Calculated properties

| compound | case | method | remark | result |
|---|---|---|---|---|
| an SnS-type monolayer of SnTe | at +2% biaxial strain, relaxed from a polar start | r²SCAN+rVV10 | not checked against measurements | lattice constant along the armchair axis 4.697 Å; lattice constant along the zigzag axis 4.591 Å; thickness between its outer atomic planes 2.97 Å; polar displacement of the metals along the armchair axis 0.315 Å; in-plane 2D polarization 267 pC/m; effective charge of a metal atom over its polar displacement 5.7 e |
| an SnS-type monolayer of SnSe | at -1% biaxial strain, relaxed from a polar start | r2SCAN | not checked against measurements | lattice constant along the armchair axis 4.562 Å; lattice constant along the zigzag axis 4.116 Å; thickness between its outer atomic planes 2.95 Å; polar displacement of the metals along the armchair axis 0.408 Å; in-plane 2D polarization 340 pC/m; effective charge of a metal atom over its polar displacement 4.9 e |
| monolayer GeS in the SnS structure | biaxial strain ε = +2%, relaxation started from a polar configuration | PBEsol | not checked against measurements | lattice constant along the armchair axis 4.112 Å; lattice constant along the zigzag axis 3.811 Å; thickness between its outer atomic planes 2.43 Å; polar displacement of the metals along the armchair axis 0.408 Å; in-plane 2D polarization 375 pC/m; effective charge of a metal atom over its polar displacement 4.5 e |
| monolayer GeSe in the SnS structure | biaxial strain ε = -2%, relaxation started from a polar configuration | PBEsol | not checked against measurements | lattice constant along the armchair axis 3.989 Å; lattice constant along the zigzag axis 3.864 Å; thickness between its outer atomic planes 2.69 Å; polar displacement of the metals along the armchair axis 0.176 Å; in-plane 2D polarization 241 pC/m; effective charge of a metal atom over its polar displacement 6.6 e |
| an SnS-type monolayer of SnS | at -4% biaxial strain, relaxed from a polar start | LDA | not checked against measurements; it has no polar well | lattice constant along the armchair axis 3.867 Å; lattice constant along the zigzag axis 3.841 Å; thickness between its outer atomic planes 3.19 Å; polar displacement of the metals along the armchair axis -0.001 Å; 2D stress along the armchair axis (positive if tensile) -1.53 N/m; 2D stress along the zigzag axis (positive if tensile) -1.73 N/m |